Calculated properties

- Ag-doped antipolar orthorhombic Pbca Hf0.5Zr0.5O2 with 6.25% Ag on the cation sites and 4.69% charge-compensating O vacancies on the O sites, σ = 0, single SQS configuration, Hf15Zr15Ag2O61: r2SCAN+rVV10 effective coordination number of silver 5.2, mean bond length at Ag sites 2.429 Å, effective coordination number of hafnium 6.6, mean bond length at Hf sites 2.121 Å, effective coordination number of zirconium 6.5, mean bond length at Zr sites 2.136 Å